DFT results

- Hf(OtBu)4 adsorbed on bare Cu(111), molecularly adsorbed at 0.67 per nm²: r2SCAN+rVV10 shortest interfacial Hf-Cu bond, adsorbate Hf to substrate Cu 2.94 angstrom, shortest interfacial O-Cu bond, adsorbate O to substrate Cu 2.05 angstrom, largest change in Hf–O bond distance upon adsorption 0.191 angstrom, largest change in C–O bond distance upon adsorption 0.036 angstrom, largest change in C–H bond distance upon adsorption 0.012 angstrom